Task: estimate the rev-vdW-DF2//r²SCAN+rVV10 result for the reaction B2H6(g) → BH3* + BH3(g) (dissociative adsorption) at the two atoms of one dimer (bare Si and bare Si) on Si(001)-(2×1):H with one Ga atom immediately below the reaction site, which is itself not part of the H coverage (2.36 nm² cell) (remark: r2SCAN+rVV10 missed its lab check on barriers; a lower path may exist; no saddle was found; the path ends above the lowest product, and the step's own rise may be far lower).
Answer: overall barrier (largest rise from any state to a later one, desorption included) 1.37 eV

Q: What does HSE06 on r²SCAN geometries give for an O atom (bonded to 2 In and 1 Ga; 3.31 Å from the defect) at interstitial H (charge -1; as H on metal; nearest metals In at 1.9 Å, In at 2.0 Å, In at 2.3 Å, Ga at 3.2 Å and In at 3.3 Å) in amorphous In-Ga oxide (In:Ga = 2:1) (remark: such values missed their lab check; a learned potential made the glass; usually not the lowest form at this charge)?
A: The quadrupole coupling C_Q of ¹⁷O is 4.54 MHz.

Q: What does HSE06 ΔSCF on r²SCAN geometries give for the O_{N}-Zn_{Al} associate in wurtzite AlN (P63mc) (charge 0, atom: Al with 1 O at 1.87 Å and 3 N at 1.87 to 1.88 Å, 1.9 Å from the defect) (remark: such values missed their lab check, which had only other elements)?
A: The core-level Al 2p binding-energy shift (relative to the perfect crystal) is 0.62 eV.

Task: estimate the LAK ΔSCF on r²SCAN geometries result for a Ga atom (neighbours O at 1.85, 1.89 and 1.94 Å; H at 1.56 Å; nearest metal In at 3.02 Å; 1.56 Å from the defect) at an O vacancy holding one H (charge +1; as H on metal; the missing O was bonded to 3 Ga; nearest metals Ga at 1.6 Å, Ga at 2.8 Å, Ga at 2.9 Å, In at 3.1 Å and Ga at 3.5 Å) in a-InGaO (In:Ga = 1:2) (remark: not checked against measurements; a learned potential made the glass; without the cell's charged background, about 0.2 eV higher per unit of positive charge).
Answer: core-level Ga 2p binding-energy shift (relative to its element's mean in the defect-free film) -0.10 eV

Task: estimate the harmonic transition-state theory on optB88-vdW//rev-vdW-DF2 result for HCOOH* → HCO* + OH* on CO-precovered Ru(0001) (5.9 CO/nm²) (1.02 nm² cell) (remark: the same calculation in rev-vdW-DF2 missed its lab check on clean surfaces' barriers; an adsorbed state may be short-lived).
Answer: log10 of the backward rate constant in s⁻¹ (300 °C, per site at unit coverages) 5.4

Task: estimate the HSE06 hybrid DFT result for the W_{In}-V_{Ga} associate in InGaZnO4 (P2/m) (Ga and Zn ordered in rows, charge -1, spin 1/2, on the In site with 6 O at a mean 2.19 Å, about C1 symmetry, nucleus: O with 1 W at 2.00 Å, 1 Ga at 2.09 Å and 2 In at 2.27 to 2.31 Å, 2.0 Å from the atom with the most spin) (remark: sensitive to the k-mesh; the sign means little, as η is near 1).
Answer: quadrupole coupling eQVzz/h of ¹⁷O 1.40 MHz and field-gradient asymmetry η 0.99

Task: estimate the DD-r²SCAN result for the B_{Si}-Hf_{Si} associate in β-Si3N4 (in its lowest form at each charge) (remark: not checked against measurements).
Answer: relaxation volume (charge 0) 4.4 Å³

Task: estimate the r2SCAN meta-GGA result for the P_{Si}-V_{Si} associate in zinc-blende SiGe (an ordered alloy, net spin 2 μB at charge -1 and 1 μB at charge -2) (remark: the same atoms are lower as another defect; the spin is unsure; such barriers missed their lab check, and real ones can be far lower).
Answer: Marcus capture barrier (electron capture at charge -1) 0.00 eV

Task: estimate the r²SCAN+rVV10 result for a C atom (bonded to O and Co, and to Si of the surface) of intact adsorbed dicobalt hexacarbonyl tert-butylacetylene on clean NiSi(010) surface (indexed in Pnma with b as the shortest axis) (coverage 0.44 per nm²) (remark: the thin slab distorts; the surface is metastable, as it has a lower form; partly dissociated, with a bond stretched by over 18%; a bond of the surface opens).
Answer: bond length C-O 1.19 Å, bond length C-Co 1.89 Å, bond length C-Si (to the surface) 2.03 Å and height above the adsorbate-free surface's top heavy atom 2.0 Å

Task: estimate the r²SCAN+rVV10 result for ZrO2 (Pca2₁) ((011) film at -2% biaxial strain, uniform polarization reversal with oxygen crossing the cation planes, through Pbcm).
Answer: volume per cation site (at the transition state) 32.53 Å³ and calculated band gap (at the transition state) 4.58 eV

Task: estimate the r²SCAN+rVV10 result for the reaction Si-O + H2S → Si-SH + H-O of one molecule with one Si-O bond in amorphous carbon-doped silicon oxide (SiCOH) with a methyl/Si molar ratio of unity (represented by Si22C22O33H66) (at one 1.63 Å bond picked for a low transition state, with the attacked Si bonded to 3 O and 1 C, and the leaving O to 2 Si at an angle of 132° to the bond) (remark: this method missed its lab check on reaction energies; the glass is a bond-switching model).
Answer: free energy of reaction (each gas at 1 bar, 25 °C) 1.22 eV, free energy of reaction (each gas at 1 bar, 400 °C) 1.81 eV and free energy of reaction (each gas at 1 bar, 900 °C) 2.56 eV

Task: estimate the ωB97M-V/SMD//B3LYP-D4 result for the HF2⁻/NH4⁺ etching of the Ge-H bond of the GeH2(SiH3)-H cluster (model for SiGe) in water (3 further explicit waters, etchant at 1 mol/L, its parts already together, direct path with no adduct) (remark: this method missed its lab check).
Answer: electronic energy of the reactant complex relative to the separated reactants -21.3 kJ/mol, electronic energy of the transition state relative to the separated reactants (Ge-F forms, Ge-H breaks and H transfer) 82.6 kJ/mol and electronic energy of the product complex relative to the separated reactants -14.7 kJ/mol

Task: estimate the r²SCAN+rVV10 result for a shorted metal-ferroelectric-metal structure of Pca2_1 ZrO2(001) with W(110) as top and bottom electrodes (8 cation planes thick, bcc W strained to fit the film, abrupt single-domain model, polarization counted from cubic fluorite, with 1/2 O removed for each outermost cation at its top interface, at the top electrode) (remark: this method missed its lab check; includes any change in the interface's bonding).
Answer: change in the electron barrier on polarization switching (pointing away from the electrode minus toward it) 0.04 eV and effective screening length 0.003 Å

Q: What does HSE06 hybrid DFT give for interstitial Ag in monoclinic HfO2 (P21/c) (charge +2, spin 1/2, about Ci symmetry, nucleus: O with 1 Ag at 2.07 Å and 3 Hf at 2.17 to 2.20 Å, 2.07 Å from the atom with the most spin, mean of 2 alike)?
A: The isotropic ¹⁷O hyperfine coupling a is -39.2 MHz, the axial ¹⁷O hyperfine coupling b (A∥ = a + 2b) is -25.5 MHz, the quadrupole coupling eQVzz/h of ¹⁷O is -4.30 MHz, the field-gradient asymmetry η is 0.66, the net spin on the atom (in its Voronoi cell) is 0.146 electrons and the net s spin on the atom (in its PAW sphere) is 0.006 electrons.

Task: estimate the r²SCAN on r²SCAN+rVV10 geometries result for an M-phase (P21/c) ZrO2 (-111) film with 6 layers of metal ions and vacuum on both sides (bare, doped with 1 Ta for Zr and 1 N for O per 44 Å² cell, dopants in the second cation layer) (remark: not checked against measurements).
Answer: solution energy (taking up monoclinic TaON and giving off monoclinic ZrO2) 0.284 eV per Ta and change on doping in the vacuum-level step (face near the dopants minus far face) 0.12 eV

Q: What does r²SCAN+rVV10 give for a vacuum-separated Hf0.5Zr0.5O2 (101) slab containing 5 cation planes and constructed from the tetragonal structure (space group P42/nmc) (indexed on a 3.6 × 3.6 × 5.2 Å cell, Hf and Zr in alternate planes, with 1 × (3 O replaced by 2 N) on each face per 45 Å² cell) (remark: not checked against measurements; it may have no barrier to the lower form; only metastable)?
A: The surface stress along the cell's 7.16 Å edge (positive if tensile) is 6.18 N/m, the surface stress perpendicular to the cell's 7.16 Å edge (positive if tensile) is 2.80 N/m and the magnitude of the shear surface stress along the cell's 7.16 Å edge is 0.37 N/m.

Task: estimate the r2SCAN meta-GGA result for a Hf_{In} center in InAl3P4 (P-43m) (an ordered alloy).
Answer: Bader charge of the Hf atom (defect charge +1) 1.96 e

Task: estimate the PBEsol on rescaled r²SCAN geometries (VASP) result for Na interstitial at the (111) ISF in AlSb (F-43m) (charge +1, relative to its lowest site in the bulk on the polar fault's lower-energy side) (remark: not checked against measurements; uncertain by about 0.005 eV from the potential step across the fault).
Answer: site energy (1.7 Å from the fault's middle towards the cation face, beside 3 Al and 3 Sb) -0.298 eV

Task: estimate the r²SCAN+rVV10//rev-vdW-DF2 result for an adlayer of acac on Al/Cu-terminated θ-CuAl2(101) (1.88 nm² cell, acac: acetylacetonate) (remark: not checked against measurements; the surface itself rearranges; at best metastable in rev-vdW-DF2).
Answer: mean formation energy per adsorbate (3.7 per nm², against CH4(g), H2O(g) and H2(g)) 4.46 eV

Q: What does r²SCAN+rVV10 give for the reaction S-S + HCl → S-Cl + H-S of one molecule with one S-S bond in amorphous phase of GeS2 (at one 2.06 Å bond picked as typical, with the attacked S bonded to 1 S and 1 Ge, and the leaving S to 1 S and 1 Ge at an angle of 95° to the bond) (remark: this method missed its lab check on reaction energies; a learned potential made the glass)?
A: The free energy of reaction (each gas at 1 bar, 25 °C) is 0.82 eV, the free energy of reaction (each gas at 1 bar, 400 °C) is 1.30 eV and the free energy of reaction (each gas at 1 bar, 900 °C) is 1.91 eV.

Task: estimate the r²SCAN+rVV10 result for wurtzite GaN with Sr on 8.33% of the cation sites and Hf on 8.33% of the cation sites (stress-free, one quasi-random Ga40Sr4Hf4N48 cell, lowest unconstrained path found for polarization reversal in 48 formula units).
Answer: volume per cation site (at the transition state) 24.77 Å³, c/a ratio (at the transition state) 1.603 and calculated band gap (at the transition state) 1.43 eV

Q: What does a mean-field microkinetic model on rev-vdW-DF2 (worse than guessing on published processes) give for thermal ALD of Mo2N on Mo/N-terminated β-Mo2N(001) from Mo(N(CH3)2)4, then H2, then NH3 (doses: 10 Pa for 2 s then 100 Pa for 10 s then 100 Pa for 10 s, with 5 s purges) (remark: this model missed its lab check; the model lacks some of a nitride's states, so a lack of growth may be false; the model has no sink for the precursor's carbon, so any that stays limits growth; saturation is unsure, as dense layers rebuild the surface; self-limited growth, off the film's composition, with solid C favoured)?
A: The net Mo growth per cycle (200 °C) is 0.24 atoms/nm², the net N growth per cycle (200 °C) is 0.24 atoms/nm², the net Mo growth per cycle (300 °C) is 0.18 atoms/nm², the net N growth per cycle (300 °C) is 0.18 atoms/nm², the net Mo growth per cycle (400 °C) is 0.26 atoms/nm² and the net N growth per cycle (400 °C) is 0.26 atoms/nm².

Q: What does PBE0-D3(BJ) on r²SCAN+rVV10 geometries give for one He atom in non-crystalline SiOₓ of composition x = 1.75 (Si40O70 cell) (at one cell's lowest site, centred 3.09 Å from the nearest atom of the undisturbed glass, closest contact He to O 3.10 Å) (remark: not checked against measurements; the glass is a bond-switching model)?
A: The solution energy (from the free gas, negative if bound) is -0.06 eV.

Q: What does RPBE//r²SCAN+rVV10 give for the reaction O(surface) + 1/2 S2(g) → S(surface) + 1/2 O2(g) on initially bare α-Al2O3(1-102), after replacing 8.2 O per nm² by S (1.22 nm² cell) (remark: not checked against measurements; a rebuilt layer, which a real surface needn't reach)?
A: The mean reaction energy (from zero up to this coverage) is 2.01 eV.

Task: estimate the r2SCAN meta-GGA result for Si3Ge (P-4m2) with Zn on 6.25% of the Ge sites (7.5×10²⁰ cm⁻³) (ordered alloy, periodic array of neutral dopants, at the undoped r2SCAN lattice, no spin-orbit coupling) (remark: not checked against measurements).
Answer: number of free holes per dopant 2

Q: What does optB88-vdW//rev-vdW-DF2 give for adsorbed HF on Rh(100) (remark: the same calculation in rev-vdW-DF2 missed its lab check)?
A: The adsorption energy (negative if bound) is -0.23 eV.

Q: What does rev-vdW-DF2//r²SCAN+rVV10 give for the etch step *GaBr2 + HBr(g) → *GaBr2-Br + H (on 1 As), where Br is shared with In (HBr splitting its H-Br bond; once the site has reacted with 2 HBr) on adsorbate-free In0.5Ga0.5As(110) (1.46 nm² cell) (remark: not checked against measurements; the alloy is an ordered stand-in)?
A: The adsorption energy before reaction (negative if bound) is -0.42 eV and the reaction energy (from the separated reactants to the product) is -0.76 eV.

Q: What does r²SCAN-D4/SMD//B3LYP-D4 give for F⁻ attack on SiH(SiH3)2–H (molecular model of silicon) in water with rupture of the Si–H bond (no further explicit waters, etchant at 1 mol/L, associative path) (remark: this method missed its lab check; with so few waters the separated reactants lie too high, so the etchant seems too reactive)?
A: The Gibbs energy of the intermediate relative to the separated reactants (adduct, 25 °C) is -31.9 kJ/mol and the Gibbs energy of the product complex relative to the separated reactants (25 °C) is 59.9 kJ/mol.

Q: What does r²SCAN+rVV10 give for CoSi2(111) with an Si-Co-Si surface trilayer, originally bare, with an adsorbed Cl density of 12.8 atoms nm⁻² (1.10 nm² cell) (remark: a rebuilt layer, which a real surface needn't reach)?
A: The number of broken back bonds in the cell is 9.

Task: estimate the ωB97M-V/SMD//B3LYP-D4 result for Si-N bond scission by aqueous H3PO4 in Si(NHSiH3)2(NH2)-NH2 (a model cluster for Si3N4) (3 further explicit waters, etchant at 1 mol/L, associative path) (remark: this method missed its lab check; no saddle was found, so a constrained structure stands in for it).
Answer: Gibbs energy of the first transition state relative to the separated reactants (Si-O forms, 25 °C) 12.5 kJ/mol

Q: What does HSE06 ΔSCF on r²SCAN+rVV10 geometries give for a Cl atom (in Cl4HMo; bonded to Mo; 5.1 Å above the adsorbate-free surface's top heavy atom) of reacted MoOCl4 (split into Cl4Mo (on H) and O (on Si)) on Si(100)-(2×1):H with H–Si–Si–H dimers (coverage 0.85 per nm²) (remark: not checked against measurements; other products may be lower; less sure, as electrons probably drifted into a level that the hole pulls down)?
A: The core-level Cl 2p3/2 binding-energy shift (relative to Cl bonded to Mo in gaseous MoOCl4) is -2.54 eV.

Task: estimate the optB88-vdW//rev-vdW-DF2 result for the reaction Ru(acac)2(CO)* → Ru(acac)2* + CO* on Al/Ru-terminated RuAl(110) (acac: acetylacetonate) (remark: this method puts whole depositions too far uphill).
Answer: reaction energy (each species adsorbed separately) -0.27 eV